First-principles data

At the LC-ωPBE level, Si dangling bond with two Si and one O back bonds near the Si(001)/SiO$_2$ interface (1.2 Å into the Si from interface 1, total charge 0, reaction: Si• + NH3 → Si-NH2 + H) (remark: one path at one site in one model; the released atom ends up bonded, not free; an end point may not be fully relaxed; not checked against measurements) shows an E$_{IS}$ relative to neutral DB + NH$_3$(g) of 0.09 eV.